With GGA-PBEsol, we obtain for Nb migration along the Σ5 (210)[001] symmetric tilt grain boundary in fcc Rh (remark: the same calculation in r2SCAN missed its lab check) a relative stability of substitutional Nb (energy above the lowest-energy Nb state there) of 0.00 eV, an energy of the Nb–vacancy pair on the Rh lattice sites above the Nb ground-state configuration there of 0.90 eV and a ΔE<sub>int</sub> for Nb (interstitial or interstitialcy, relative to the most stable Nb state there) of 1.15 eV.
With r2SCAN meta-GGA, we obtain for the (111) surface of cubic aluminum nitride [F-43m] (20.2 Å thick slab, stepped cut, 6.18 × 6.18 Å surface cell, γ = 60°, Al atom 1.58 Å below the topmost atom on one of the two faces) (remark: may depend on the slab's thickness) a Bader charge of 2.39 e and a shortest Al-N interatomic distance of 1.776 angstrom.